Computed values

When CrSiTe3 (R-3) is calculated with LDA (remark: doubtful: the gap is so narrow that the bands may be inverted), the effective mass of electrons is 0.92 m₀.
We ran PBE on GaScO3 (C2/m) and found that its effective mass of electrons is 0.43 m₀.
We ran LDA on ordered W0.25Mo0.75O3 (Cm) (remark: doubtful) and found that its effective mass of electrons is 0.63 m₀.
When ordered Ga0.2Al0.8As (I-4) is calculated with PBEsol (remark: doubtful), the effective mass of electrons is 0.32 m₀.
We ran GLLB-SC on WSeTe (P-3m1) and found that its effective mass of electrons is 0.73 m₀.
When TiHfSr2O6 (I4/m) is calculated with r2SCAN (remark: doubtful), the effective mass of electrons is 0.80 m₀.
When BiSnSbTe4 (R3m) is calculated with rev-vdW-DF2 (remark: doubtful: the gap is so narrow that the bands may be inverted), the effective mass of electrons is 0.10 m₀.
When KCs3P2O6F2 (Pmn21) is calculated with PBEsol, the effective mass of electrons is 0.45 m₀.
We ran PBE+D3(BJ) on MoWS2Se2 (Pm) (remark: doubtful) and found that its effective mass of electrons is 0.73 m₀.
We ran WC on Sn5Mg2GeO8 (Pm) and found that its effective mass of electrons is 0.34 m₀.
When ZnBi2S4 (I-42d) is calculated with PBE+D3, the effective mass of electrons is 0.37 m₀.
When ordered Hf0.75Zr0.25O2 (P1) is calculated with r2SCAN, the effective mass of electrons is 1.41 m₀.